1. NaAuBaTeSe (P2, monoclinic): LDA (remark: doubtful: it includes the strain energy of another functional's geometry) mixing energy relative to NaAuBaSe$_2$ and NaAuBaTe$_2$ in the P2/c structure 6.229 meV atom⁻¹
2. ordered NaAuBaTe$_{0.5}$Se$_{1.5}$ (P1, triclinic): LDA (remark: doubtful: it includes the strain energy of another functional's geometry) mixing energy relative to NaAuBaSe$_2$ and NaAuBaTe$_2$ in the P2/c structure 4.662 meV atom⁻¹